Computed values

Q: What does EAM (force field) give for CoNiZr2 (space group P2_1/m) (remark: doubtful: it relaxed to a cell whose proportions differ from the given one's by over 8%)?
A: The modulus of rigidity (Hill average) is 40.44 GPa, the VRH Young's modulus is 109.9 GPa, the Poisson's ratio (Voigt–Reuss–Hill average) is 0.358, the vL (polycrystal) is 4.854 km s⁻¹, the speed of sound (shear waves, polycrystal) is 2.280 km s⁻¹ and the Debye temperature from elastic constants is 303.1 K.

Task: estimate the MACE-MPA-0 (machine-learned potential) result for Au3Y2Zn (space group R-3m).
Answer: formation energy -0.57 eV/atom